Simulation summary

## non-crystalline In–Ga–Zn oxide with [In]:[Ga]:[Zn] = 1:4:1, O atom (bonded to 3 Ga; 3.65 Å from the defect) at interstitial H (charge -1; as a hydroxyl; nearest metals Ga at 2.4 Å, Zn at 2.6 Å, In at 2.8 Å, In at 2.9 Å and Ga at 3.2 Å)
LAK on r2SCAN geometries results
remark: such values missed their lab check; a learned potential made the glass; metals trap two of the electrons, and in HSE06 such forms are almost never as stable as charge +1
quadrupole coupling C_Q of ¹⁷O: 3.69 MHz

## a single Ni adatom on two layers of pseudomorphic Ni on Co(0001)
transition-state theory on RPBE results
remark: not checked against measurements; the added element's arrangement is assumed
rate per path of hopping in the easiest direction (25 °C): 9.6e+10 s⁻¹

## second transition state in the aqueous cleavage of the Ge-Ge bond of Ge(GeH3)3-GeH3 (a cluster model of germanium) by OH⁻, 3 further explicit waters, etchant at 1 mol/L, direct path with no adduct; at this point: H transfer
ωB97M-V/SMD//B3LYP-D4 results
intrinsic atomic orbital charge on the central Ge: 0.45 e
intrinsic atomic orbital charge on the leaving Ge: -0.04 e

## reaction Co(CH$_{2}$CHCH)* → Co* + CH$_{2}$CHCH* on Al/Co-terminated CoAl(110)
optB88-vdW//rev-vdW-DF2 results
remark: the same calculation in rev-vdW-DF2 missed its lab check; the program warned about an electronic state
activation barrier from the adsorbed reactant: 0.33 eV

## Ir(111) (clean surface), surface Ir atom (bonded to 9 Ir, and to C of the adsorbate; 0.1 Å above the adsorbate-free surface's top heavy atom) beside intact adsorbed CF3COOH, θ = 0.98 nm⁻²
RPBE ΔSCF on r2SCAN+rVV10 geometries results
remark: its lab check passed, but had no case like this
core-level Ir 4f7/2 binding energy (from the Fermi level, calibrated to one measured line): 60.50 eV
core-level Ir 4f7/2 binding-energy shift (relative to the substrate's own line): -0.31 eV

## helium–fluorine neutral-atom pair in isolation, spin-polarized (unrestricted), lowest state found
scalar-relativistic r2SCAN results
net number of unpaired spins (2 Å apart): 1
net number of unpaired spins (2.2 Å apart): 1

## amorphous GaZnO_x (Ga/Zn = 1/5), Zn atom (bonded to 4 O; 2.39 Å from the defect) at interstitial H (charge +1; as a hydroxyl; nearest metals Zn at 2.4 Å, Zn at 2.6 Å, Zn at 2.6 Å, Zn at 3.0 Å and Ga at 3.0 Å)
HSE06 on r2SCAN geometries results
remark: such values missed their lab check; a learned potential made the glass
quadrupole coupling C_Q of ⁶⁷Zn: -12.4 MHz

## single B impurity on a subsurface Ni site 5.2 Å deep in ferromagnetic Ni(100)
rev-vdW-DF2 results
remark: this method missed its lab check on pure metals
substitution energy (B taken from gaseous BH3 minus 3/2 H2, Ni returned to ferromagnetic solid Ni): -0.44 eV

## CH$_{3}$CHCH on the (10$\bar{1}$5) surface of ruthenium
rev-vdW-DF2 results
net Bader charge on the adsorbate: -0.62 e
work function change on adsorption (one adsorbate per 1.35 nm²): -0.29 eV
highest harmonic wavenumber of the adsorbate: 3009 cm-1

## Al (Fm$\bar{3}$m), Mg_Al at the 1/2⟨110⟩ edge dislocation, 1/2⟨110⟩(111) slip system, dislocation line along ⟨112⟩, one defect every 9.8 Å along the dislocation
RPBE on PBEsol geometries results
remark: the same calculation in r2SCAN missed its lab check
binding energy to the dislocation (positive if they attract): 0.18 eV

## bare W(110) slab, reaction Hf(NMe2)4 → C8H23HfN4* + H* (by C-H scission; Hf(NMe2)4 = tetrakis(dimethylamido)hafnium) at a full inhibitor layer of benzaldehyde (bound by benzaldehyde → C7H5O* + ½ H2; 2.0 per nm²), less one molecule per cell,, 1.48 nm² supercell
r2SCAN+rVV10 results
Bader charge of the reacting W atom at the transition state: 0.21 e
Bader charge of the reacting C atom at the transition state: 0.14 e
Bader charge of the reacting H atom at the transition state: -0.15 e

## H interstitial in low-density amorphous InGaZnO$_{4}$ (5.24 g/cm³)
HSE06 hybrid DFT results
remark: a learned potential made the glass; probably too shallow; leaves out levels buried in the valence band
standard deviation over sites of the filled Kohn-Sham level of H (charge -1): 0.22 eV

## reaction of adsorbed SiN(CH$_{3}$)$_{2}$ with adsorbed H to give adsorbed HN(CH$_{3}$)$_{2}$ and adsorbed Si on the Si-terminated (10$\bar{1}$2) surface of TaSi$_{2}$
harmonic transition-state theory on rev-vdW-DF2 results
remark: this method missed its lab check on barriers; the saddle is only one stage's, and another may be higher; DFT didn't follow the whole path
log10 of the forward rate constant in s⁻¹ (200 °C, per site at unit coverages): -1.8
log10 of the forward rate constant in s⁻¹ (300 °C, per site at unit coverages): 0.9
log10 of the forward rate constant in s⁻¹ (400 °C, per site at unit coverages): 2.7
log10 of the backward rate constant in s⁻¹ (300 °C, per site at unit coverages): 4.8

## HfZrO4 (P21), interstitial P, an ordered alloy
r2SCAN with HSE06 band edges results
remark: a lower state may be missing
zero phonon line (hole capture at charge -1): 3.25 eV
relaxation energy (hole capture at charge -1): 1.45 eV
emission width at 300 K (hole capture at charge -1): 0.71 eV

## 2H-MoTe$_{2}$, B interstitial defect
G₀W₀@r2SCAN + r2SCAN+rVV10 relaxation energies results
remark: a lower state may be missing; a charge may not be stable; not converged with the cell's size; not checked against measurements
transition level above valence band (+1/0): 0.60 eV
transition level above valence band (0/-1): 0.74 eV

## CH at an sulfur site in freestanding monolayer 2H-MoS$_{2}$
rev-vdW-DF2 results
remark: a carrier spreads over the cell; a lower bound, as the guest's own compounds aren't counted; not checked against measurements
formation energy when neutral (Mo-rich, with C from graphite and H from H2 gas): 1.38 eV
formation energy when neutral (S-rich, with C from graphite and H from H2 gas): 2.71 eV